First-principles data

* TiWSe3Te (P3m1, No. 156): rVV10 (remark: without LO-TO splitting) highest optical phonon frequency at Γ 305 1/cm
* AlCaLa2 (P4/mmm, No. 123): DFT-PBEsol (remark: doubtful: it relaxed to a cell whose proportions differ from the given one's by over 8%) cell volume per atom 32.5 Å³ per atom
* 2H-SiC (P63mc), +1.5% shear strain between [1-100] and [11-20]: PET-OMAD-S (machine-learned potential) E_strained − E_unstrained 1.383 meV per atom, tangential stress 2.833 GPa
* vanadium(IV) telluride (P-3m1, No. 164), +3.6% shear strain between [1-100] and [0001]: HSE06+D3(BJ) magnetic moment 0.48 μB/atom